Calculated properties

## ScInGe2O7 (C2), neutral O vacancy (site 1 of 4), 33-atom cell, from the pure elements
DFT (PBEsol) results
defect formation energy: 3.6 eV

## PtCoF$_6$(10$\bar{1}$0) (R$\bar{3}$), t$_{film}$ = 7.2 Å
r2SCAN meta-GGA results
vacuum work function: 7.7 eV

## NiScLaS$_3$ (P2$_1$/m), Cl$_{\mathrm{S}}$ (4-fold site), 1/12 substitution
DFT-LDA results
remark: doubtful: it includes the strain energy of another functional's geometry
substitution energy E$_{sub}$: 0.7 eV

## Al$_2$Ta$_3$C (P4$_1$32), Ge$_{\mathrm{C}}$, 1/4 substitution
mBEEF results
substitution energy E$_{sub}$: 3.0 eV

## Fr$_2$Se, (110)-oriented film, roughly 15 Å in thickness, outermost Fr sites occupied by K
HSE12 results
IP: 4.3 eV

## half-Heusler BiPtCe
DFT-LDA results
remark: doubtful: it includes the strain energy of another functional's geometry
formation energy per atom: -0.9 eV/atom

## FeTiP (P$\bar{6}$2m)
mBEEF results
electronic DOS in a window of about ±0.4 eV centered on the Fermi energy: 0.616 states/eV per atom

## PbMnTeO$_6$(11$\bar{2}$0) (P312), t$_{film}$ = 7.7 Å
HSE06 hybrid DFT results
remark: not the ground state
theoretical band gap E$_g$: 2.7 eV

## TaNaN$_2$ (I$\bar{4}$2d)
r2SCAN meta-GGA results
theoretical smallest direct gap: 3.210 eV

## AlTi(10$\bar{1}$1) (R$\bar{3}$m), t$_{film}$ = 10.0 Å
r2SCAN meta-GGA results
electronic DOS in a window of about ±0.2 eV centered on the Fermi energy: 0.884 states/eV per atom

## Sb$_2$Se$_2$Te (R$\bar{3}$m), Ru$_{\mathrm{Sb}}$, 1/14 substitution
DFT-LDA results
remark: doubtful: it includes the strain energy of another functional's geometry
substitution energy E$_{sub}$: 0.5 eV

## Rh$_7$Nb$_3$(100) (C2/m), t$_{film}$ = 13.7 Å
DFT-LDA results
electronic DOS in a window of about ±0.2 eV centered on the Fermi energy: 0.739 states/eV per atom

## AlIn$_5$As$_6$ (P$\bar{1}$), As$_{\mathrm{Al}}$[0], 48-atom simulation cell, with respect to the elemental phases
DFT-LDA results
remark: doubtful: it includes the strain energy of another functional's geometry
defect formation energy: 0.7 eV

## NiZnMg$_2$O$_4$ (Cmmm)
HSE06 hybrid DFT results
remark: not the ground state
total magnetic moment per atom: 0.2 μB per atom

## Au4Si, (110) film, about 8 Å thick, with Cd for the outermost Au
DFT-LDA results
electronic DOS in a window of about ±0.2 eV centered on the Fermi energy: 0.416 states/eV per atom

## Pt$_7$NiBa$_4$P$_{12}$ (P$\bar{1}$)
PET-OMat-S (machine-learned potential) results
isotropic aggregate V$_S$: 2.219 km s⁻¹
elastic-constant Debye temperature T$_D$: 260.8 K